Computed values

Formula  Space group  Method  Site-projected magnetic moment of La [μ_B]  Site-projected magnetic moment of Sc [μ_B]
ScLaCa2  P4mm  r2SCAN meta-GGA  0.11  0.10